Computed values

lanthanum cobalt chromium oxide (La$_{4}$Co$_{3}$CrO$_{12}$) (space group P$\bar{1}$, triclinic) by r2SCAN+U → G 91.1 GPa, Young's modulus 234 GPa, Poisson ratio 0.28, crystal density 7.16 g/cc, bulk modulus B 179 GPa, universal elastic anisotropy (A$_{U}$) 0.13